Simulation summary

[HSE06] Cs4MgI6 in Im-3m: theoretical Eg^dir = 4.45 eV
[r2SCAN] CaFeF₅ in C2/c: theoretical Eg^dir = 2.45 eV
[r2SCAN+rVV10] NaLaS2 in P63mc: theoretical Eg^dir = 3.17 eV
[HSE06] Na₃Mn₂Cl₈ in C2/c: theoretical Eg^dir = 1.39 eV, mass per unit volume = 2.40 g/cc
[HSE06] ordered Rb₁.₅Li₀.₅S in Ibam: theoretical Eg^dir = 3.00 eV
[HSE06] ordered RbNa₀.₅Li₀.₅Te in P4/nmm: theoretical Eg^dir = 2.92 eV
[HSE06] RbNiO₂ in C2/m: theoretical Eg^dir = 3.11 eV
[r2SCAN] LiCrSe₂ in Fd3̄m: theoretical Eg^dir = 1.41 eV